DFT results

| compound | space group | theory | theoretical band-gap energy [eV] | observed |
|---|---|---|---|---|
| SrHgTl2 | P4/mmm, no. 123 | DFT (PBEsol) | 0.0 | - |
| 2M-WS2 | C2/m | HSE06 hybrid DFT | 0.0 | WS2 (phase not stated): band gap = 1.4 eV (indirect, multilayer) |
| Si(OH)F3 | C2221, no. 20 | an optimally tuned hybrid | 11.8 | - |
| Rb2YInCl6 | P21/c, no. 14 | HSE06+D3 | 4.4 | - |
| Rb2NaScF6 | Fm-3m, no. 225 | r2SCAN+rVV10 | 7.8 | - |
| Li4ZnAl | P3m1, no. 156 | r2SCAN meta-GGA | 0.0 | - |
| NaLi3Pd2H6 | Pmm2 | r2SCAN meta-GGA | 0.0 | - |
| PbFCl-type SrBrF | - | r2SCAN+rVV10 | 5.8 | - |